Computed values

Calculations on a sheet of ordered Hf0.5Zr0.5Se2 (both in-plane lattice constants changed by +3%) with PBEsol yield a calculated band gap of 0.68 eV. Calculations on calcite-type SrCO3 (-1.5% [1-100] uniaxial strain) with HSE06@PBE yield a calculated band gap of 6.56 eV. Calculations on SnPtS4 (space group C2/m, monoclinic) (-1.5% isotropic strain within the (001) plane) with PBE+D3(BJ) yield a calculated band gap of 0.61 eV. Calculations on Cs4HFBr2 (space group Cmmm) with PBE0@PBE yield a calculated band gap of 4.86 eV. Calculations on Sn2GeSi (space group P3m1) (at 4.5 GPa) with r2SCAN+D3(BJ) (remark: doubtful: the gap is so narrow that the bands may be crossed or inverted) yield a calculated band gap of 0.12 eV. With HSE06@PBE, we obtain for InGa2AlP4 (space group P-4m2, tetragonal) (+3% [001] uniaxial strain) a calculated band gap of 2.06 eV. Calculations on ZrTaWSi6 (space group P2, monoclinic) (-0.75% [010] uniaxial strain) with PBEsol yield a calculated band gap of 0.00 eV. With r2SCAN, we obtain for TiO2 (space group P6_222, hexagonal) a calculated band gap of 3.90 eV. As measured, TiO2 (phase not stated) has a band gap of 3.2 eV (pure). Calculations on SrSnO3 (space group Imma, orthorhombic) (+1.5% isotropic strain within the (001) plane) with HSE06@PBE yield a calculated band gap of 2.80 eV. When unstrained SrSnO3 (perovskite, Pnma) is measured, the optical gap is 4.06 eV. With HSE06, we obtain for SnGeO4 (space group P-421m) a calculated band gap of 2.46 eV. With PBE, we obtain for a sheet of InSe (-1% biaxial strain in its plane) a calculated band gap of 1.56 eV. Calculations on GaAl5As6 (space group Pmm2, orthorhombic) with HSE06@PBE yield a calculated band gap of 2.05 eV. With HSE06@PBE, we obtain for SnGeSeTe (space group Pm, monoclinic) (strained +1.8% in shear between [100] and [010]) a calculated band gap of 0.85 eV. With GW (G0W0 from PBE), we obtain for cubic GaP (strained +4.5% in shear between [110] and [001]) a calculated band gap of 1.86 eV. In the lab, unstrained GaP (sphalerite, F-43m) shows a band gap of 2.24 eV (298 K). Calculations on ordered Ga0.8Al0.2P (space group Imm2, orthorhombic) (-1% isotropic strain within the (010) plane) with HSE06@PBE yield a calculated band gap of 2.19 eV. Calculations on ordered Ga0.75Al0.25P (space group Cm, monoclinic) (+2% isotropic strain within the (010) plane) with PBEsol yield a calculated band gap of 1.31 eV.